Simulation summary

compound; space group; system; method; ballistic conductance per unit area across the (001) plane [×10¹⁵ S/m²]; ballistic conductance per unit area across the (110) plane [×10¹⁵ S/m²]; ballistic conductance per unit area across the (111) plane [×10¹⁵ S/m²]
Li2AgSn; #216; geometry optimized at the r²SCAN level; r2SCAN; 0.613; 0.611; 0.625